Calculated properties

compound & space group & case & theory & remark & result \\
\hline
gas-phase dissociative ionization e⁻ + Ru(CO)3(py) → Ru(CO)2(py)⁺ + CO + 2 e⁻ & - & py: pyridine & PBE0-D3(BJ)//ωB97X-D3(BJ) & not checked against measurements & thermochemical threshold energy at 0 K 8.02 eV \\
a-Al2O3 on a-InGaZn4O7 & - & O vacancy with 2 N in place of 2 O beside it (charge +2; 1.2 Å into the amorphous Al2O3 from the interface; nearest its centre are Al at 1.3 Å, N at 1.6 Å and N at 1.8 Å) in a stack & PBEsol on HSE06 geometries & atoms' shifts narrowly missed their lab check; one small model of the interface; includes a wider rearrangement of the stack & initial-state Al 2p binding-energy shift caused by the defect (one atom 3.6 Å from the defect's centre) 0.13 eV; initial-state O 1s binding-energy shift caused by the defect (one atom 3.7 Å from the defect's centre) -0.29 eV; initial-state O 1s binding-energy shift caused by the defect (one atom 3.8 Å from the defect's centre) 0.86 eV; initial-state Al 2p binding-energy shift caused by the defect (one atom 3.8 Å from the defect's centre) 0.74 eV; initial-state O 1s binding-energy shift caused by the defect (one atom 4.1 Å from the defect's centre) 1.44 eV; initial-state Al 2p binding-energy shift caused by the defect (one atom 4.2 Å from the defect's centre) 0.82 eV \\
diamond cubic Si & Fd-3m, no. 227 & vacancy, net spin moment: 1 μB for charge -1, 0 μB for charge -2 & HISS & the spin is unsure; one vibration describes it poorly; such values missed their lab check & Huang Rhys factor (charge -1, from the geometry of charge -2) 22; effective phonon energy (charge -1, along the -1/-2 configuration coordinate) 17 meV; Huang Rhys factor (charge -2, from the geometry of charge -1) 18; effective phonon energy (charge -2, along the -1/-2 configuration coordinate) 19 meV; emission width at 0 K (hole capture at charge -2) 0.05 eV \\
zinc blende Al0.75Sc0.25N with Be on 12.5% of the cation sites and compensating vacancies on 4.17% of the N sites & - & stress-free, one quasi-random Al30Sc12Be6N46 cell & HSE06 on r2SCAN+rVV10 geometries & this method missed its lab check & calculated band gap (counting any defect levels) 2.89 eV \\
β-ZnPd & P4/mmm, no. 123 & - & TASK & not checked against measurements & ballistic conductance per area (across the (001) plane) 0.920 ×10¹⁵ S/m²; ballistic conductance per area (across the (100) plane) 0.634 ×10¹⁵ S/m²; ballistic conductance per area (across the (110) plane) 0.543 ×10¹⁵ S/m²; ballistic conductance per area (across the (101) plane) 0.705 ×10¹⁵ S/m²; ballistic conductance per area (across the (111) plane) 0.668 ×10¹⁵ S/m²; ballistic conductance per area (mean over all planes) 0.691 ×10¹⁵ S/m² \\
gaseous B(GeH3)Cl2 & - & name: dichloro(germyl)borane & binary-encounter-Bethe (BEB) theory on Hartree-Fock orbitals with an ωB97M-V threshold & not checked against measurements & total electron-impact ionization cross section at 100 eV 11.5 Å²; total electron-impact ionization cross section at 200 eV 8.74 Å²; total electron-impact ionization cross section at 500 eV 4.95 Å²; total electron-impact ionization cross section at 1000 eV 2.96 Å² \\
the gas-phase dissociative ionization e⁻ + SnH2Cl → SnHCl⁺ (rearranged) + H + 2 e⁻ & - & - & r2SCAN-D4//ωB97X-D3(BJ) & not checked against measurements & thermochemical threshold energy at 0 K 10.29 eV \\
gaseous SeF2 & - & name: selenium difluoride & r2SCAN-D4//ωB97X-D3(BJ) & not checked against measurements & vertical ionization energy 9.79 eV; adiabatic ionization energy 9.68 eV; vertical electron affinity 0.33 eV; anion vertical detachment energy 3.09 eV \\
N vacancy in a TiN(001)/amorphous HfO2/TiN(001) stack & - & site in the electrode's interface layer (interface 1), CN(Ti) = 5, 8.6×10¹³ cm⁻² & DFT-HSE06 & one site in one model; only its sign was checked against measurements & shift of the electron barrier (positive if the effective work function rises) -0.06 eV \\
in-layer W_int in 2H-WSe2 (free-standing monolayer, εxx = εyy = +2%) & - & - & rev-vdW-DF2 & the same atoms are lower as another defect; such values missed their lab check & transition level above valence band (+1/0) 0.25 eV; transition level below conduction band (+1/0) 1.11 eV; transition level relative to the vacuum level (+1/0) -5.15 eV; transition level above valence band (0/-1) 1.52 eV; transition level below conduction band (0/-1) -0.16 eV; transition level relative to the vacuum level (0/-1) -3.88 eV \\
an isolated pair of neutral Cu and In atoms & - & lowest electronic state found, relative to the separate atoms & scalar-relativistic ωB97M-V & not checked against measurements & interaction energy (2.2 Å apart) -1.485 eV \\
Al2Cu & I4/mcm, no. 140 & Li diffusing by the vacancy mechanism, substitutional on the Al site, paired with an Al vacancy, chemical potentials limited by the elemental phases or spontaneous vacancy formation, competing compounds neglected & optB86b-vdW on r2SCAN geometries & the same calculation in r2SCAN missed its lab check; an upper bound; diffusion in real samples may be far faster & activation energy of diffusion with equilibrium vacancies (Cu-rich) 1.59 eV; activation energy of diffusion with equilibrium vacancies (Al-rich) 1.83 eV \\
CH3CC on Ni-terminated delta-Ni2Si(100) (axes b < a < c) & - & - & rev-vdW-DF2 & - & shortest bond from adsorbate C to surface Ni 1.84 Å; longest C-C bond length within the adsorbate 1.47 Å; C-H bond length within the adsorbate 1.10 Å \\
the gas-phase dissociation Ti(NMe2)(OH) → Ti(OH) + NMe2 & - & - & CCSD(T)//ωB97X-D3(BJ) & not checked against measurements; a ground state's spin is unsure & bond dissociation energy at 0 K 3.90 eV \\
clean α-Al2O3(0001) & - & Zr atom (in C6H18N3Zr; bonded to 3 N, and to 3 O of the surface) of reacted ZrCp(NMe2)3 (split into C6H18N3Zr (on Al and O) and C5H5 (on Al)), θ = 0.73 nm⁻² & r2SCAN+rVV10 & other products may be lower & shortest bond length Zr-N 2.01 Å; longest bond length Zr-N 2.34 Å; shortest bond length Zr-O (to the surface) 2.16 Å; longest bond length Zr-O (to the surface) 2.24 Å; height above the adsorbate-free surface's top heavy atom 1.5 Å \\
N-containing Σ7 (0001) CSL twist boundary in hcp Ru & - & interstitial segregant, 0.75 atoms/nm² of boundary & r2SCAN + Landauer transport & this method missed its lab check on pure metals' clean boundaries; the solute changed the boundary's structure; may not be converged & specific resistance added to the clean boundary's -0.029 fΩ m²; specific resistance 0.598 fΩ m²; mean electron reflection probability 50.2 %; Landauer conductance per area 0.8395 ×10¹⁵ S/m² \\
bare (110) face of NiAl & - & surface Ni atom (bonded to 6 Al and 4 Ni, and to Cl of the adsorbate; 0.1 Å below the adsorbate-free surface's top heavy atom) beside reacted SiMe2Cl2 (split into C2H6ClSi (on Al and Ni) and Cl (on Al and Ni)), θ = 1.08 nm⁻² & r2SCAN+rVV10 & other products may be lower & shortest bond length Ni-Al 2.41 Å; longest bond length Ni-Al 2.54 Å; shortest bond length Ni-Ni 2.77 Å; longest bond length Ni-Ni 2.93 Å; bond length Ni-Cl (to the adsorbate) 2.38 Å \\
isolated neutral Pd–Re diatomic system & - & lowest state identified, negative values mean the rhenium end is negative & scalar-relativistic r2SCAN & - & dipole moment (1.5 Å apart) -0.29 D; dipole moment (1.6 Å apart) 0.71 D; dipole moment (1.8 Å apart) 0.89 D; dipole moment (2 Å apart) 0.45 D; dipole moment (2.2 Å apart) 0.17 D \\
low-density non-crystalline InGaZnO4 (mass density 4.75 g/cm³) & - & O atom (bonded to 1 In, 2 Ga and 1 Zn; 2.76 Å from the defect) at an O vacancy holding one H (charge -1; as H on metal; the missing O was bonded to 1 In, 1 Ga and 2 Zn; nearest metals Zn at 1.7 Å, Ga at 2.0 Å, Zn at 2.3 Å, In at 2.5 Å and Zn at 3.2 Å) & LAK on r2SCAN geometries & such values missed their lab check; a learned potential made the glass; it may ionize in a larger cell; metals trap two of the electrons, and in HSE06 such forms are almost never as stable as charge +1; the sign means little, as η is near 1 & quadrupole coupling C_Q of ¹⁷O -2.23 MHz \\
monoclinic HfO2 & - & Hf vacancy, q = -1, S = 1/2, approximately C1 symmetry & DD-PBE0 on HSE06 geometries & the state is in doubt & net spin on all the Hf atoms 0.00 electrons; net spin on all the O atoms 1.00 electrons \\
native oxide of molybdenum, modeled as amorphous MoO3 with 4.1 OH per nm² & - & butylphosphonic acid adsorbed, in-plane cell area 1.46 nm² & transition-state theory on optB88-vdW//r2SCAN+rVV10 & not checked against measurements; one patch of a glass that a learned potential made & Arrhenius activation energy of molecular desorption (250 °C) 1.81 eV; log10 of the rate constant of molecular desorption in s⁻¹ (150 °C) -1.4; log10 of the rate constant of molecular desorption in s⁻¹ (250 °C) 2.7; log10 of the rate constant of molecular desorption in s⁻¹ (350 °C) 5.5; log10 of the rate constant of molecular desorption in s⁻¹ (450 °C) 7.5 \\
gaseous Sb(SiMe3)2 & - & name: bis(trimethylsilyl)antimony & binary-encounter-Bethe (BEB) theory on Hartree-Fock orbitals with an ωB97M-V threshold & not checked against measurements & total electron-impact ionization cross section at 50 eV 28.6 Å²; total electron-impact ionization cross section at 70 eV 29.3 Å²; total electron-impact ionization cross section at 100 eV 27.6 Å²; total electron-impact ionization cross section at 200 eV 21.0 Å²; total electron-impact ionization cross section at 500 eV 11.9 Å²; total electron-impact ionization cross section at 1000 eV 7.09 Å² \\
Si-for-W substitution in amorphous W2N & - & unweighted average over sites & PBEsol on r2SCAN geometries & not checked against measurements; a learned potential made the glass; some hops end in hardly any well; sites were chosen for an easy hop of the host's atom & barrier to hop into a neighbouring W vacancy 1.25 eV \\
wurtzite-type Al0.67Sc0.33N with lanthanum substituted on 12.5% of the cation sites & - & fully relaxed, single Al26Sc16La6N48 SQS & r2SCAN+rVV10 & - & volume per cation site 25.29 Å³; c/a ratio 1.524; mean internal parameter u 0.3974 \\